First-principles data

r2SCAN+rVV10 predicts that a shorted capacitor of wurtzite Al0.67Sc0.33N (0001) on Mo(110) and under Ru(0001) (8 cation planes thick, ordered alloy with zigzag chains of the rarer cation, bcc Mo and hcp Ru strained to fit the film, abrupt single-domain model, polarized toward the top interface, at the interface that the polarization points toward) (remark: not checked against measurements) has an area-normalised count of contacts from film scandium to electrode ruthenium of 18.1 per nm², a shortest Sc(film)–Ru(electrode) distance of 2.58 Å, an average Sc(film)–Ru(electrode) contact distance of 3.42 Å, an area-normalised count of contacts from film aluminum to electrode ruthenium of 21.7 per nm², a shortest Al(film)–Ru(electrode) distance of 2.71 Å and an average Al(film)–Ru(electrode) contact distance of 2.85 Å.
r2SCAN+rVV10 gives WZ Al0.67Sc0.33N(0001) between (0001)-oriented ruthenium plates with no voltage across them (10 cation planes thick, ordered alloy with zigzag chains of the rarer cation, hcp Ru strained to fit the film, abrupt single-domain model, at the interface that the polarization points away from) (remark: not checked against measurements) an area-normalised count of contacts from film scandium to electrode ruthenium of 13.3 per nm², a shortest Sc(film)–Ru(electrode) distance of 2.69 Å and an average Sc(film)–Ru(electrode) contact distance of 3.13 Å.